Computed values

compound & case & theory & remark & result \\
\hline
Si surface vacancy on C11b MoSi$_{2}$(110) with Mo/Si termination & ideal cut & r2SCAN + transition-state theory with r2SCAN vibrations & this method missed its lab check on pure metals' adatoms; this ideal face wouldn't be stable in equilibrium; may not be converged with the cell's size & common logarithm of the surface mass-transport product δD (cm³/s) for diffusion along [$\bar{1}$10] in stoichiometric material at 100 °C -34.4; common logarithm of the surface mass-transport product δD (cm³/s) for diffusion along [$\bar{1}$10] in stoichiometric material at 300 °C -26.1; common logarithm of the surface mass-transport product δD (cm³/s) for diffusion along [$\bar{1}$10] in stoichiometric material at 400 °C -23.8 \\
Si surface vacancy on WSi$_{2}$(112) (C11b, Si-terminated) & top atoms shifted to the lowest form found in the cut's own cell & r2SCAN + transition-state theory with r2SCAN vibrations & this method missed its lab check on pure metals' adatoms; may depend on the cell's size; this form of the face wouldn't be stable in equilibrium; may not be converged with the cell's size & common logarithm of the surface mass-transport product δD (cm³/s) for diffusion along [11$\bar{1}$] in stoichiometric material at 100 °C -35.9; common logarithm of the surface mass-transport product δD (cm³/s) for diffusion along [11$\bar{1}$] in stoichiometric material at 300 °C -26.6; common logarithm of the surface mass-transport product δD (cm³/s) for diffusion along [11$\bar{1}$] in stoichiometric material at 400 °C -24.1 \\